With PBEsol on HSE06 geometries, we obtain for an oxygen-site vacancy complexed with zirconium on the yttrium site in cubic yttria (charge 0, spin 1/2, on the Y site with 6 O at a mean 2.28 Å, about C1 symmetry, nucleus: Y with 5 O at 2.26 to 2.32 Å, 3.75 Å from the atom with the most spin) (remark: the isotropic part lacks core polarization) an isotropic HFCC of ⁸⁹Y of -56.4 MHz and a ⁸⁹Y uniaxial hyperfine constant (A∥ − a_iso)/2 of -2.92 MHz.